A substitutional Si impurity at the Zr site adjacent to a substitutional Ge impurity at the Zr site in m-zirconium dioxide (charge +1, spin 1/2, about C1 symmetry, nucleus: Zr with 7 O at 2.04 to 2.27 Å, 2.25 Å from the atom with the most spin) was studied in HSE06 hybrid DFT (remark: the isotropic part lacks core polarization), where its ⁹¹Zr anisotropic hyperfine coupling constant b (A∥ = a + 2b) equals 0.28 MHz.